B bound to the Ti vacancy in TiAl (No. 123) (boron with 4 Ti and 8 Al in its coordination shell) was studied in r2SCAN+rVV10 on rescaled r2SCAN geometries (remark: not checked against measurements; run without spin, though r2SCAN would give the crystal moments), where its ZPE-uncorrected E_bind(B_i–vacancy) with attraction taken as positive equals 0.33 eV.
Within RPBE on rescaled r2SCAN geometries, B trapped at a vacancy of C in TiC (Fm-3m) (B next to 6 Ti) (remark: not checked against measurements) is found to have a ZPE-uncorrected E_bind(B_i–vacancy) with attraction taken as positive of 1.15 eV and an energy released when the vacancy captures an interstitial B atom (positive if exothermic, with r²SCAN zero-point correction) of 1.16 eV.
B bound to the Al vacancy in NiAl (No. 221) (boron with 8 Ni and 6 Al in its coordination shell) was studied in RPBE on rescaled r2SCAN geometries (remark: not checked against measurements; the lone vacancy reconstructs, with one Ni atom moved from its own site to a site of Al), where its ZPE-uncorrected E_bind(B_i–vacancy) with attraction taken as positive equals 2.46 eV and its energy released when the vacancy captures an interstitial B atom (positive if exothermic, with r²SCAN zero-point correction) equals 2.54 eV.